AlF3 (space group P6/mmm, hexagonal)
functional: HSE
theoretical band gap Eg: 10.14 eV
experiment: AlF3 (R-3c): band gap = 11.0 eV (approximate value)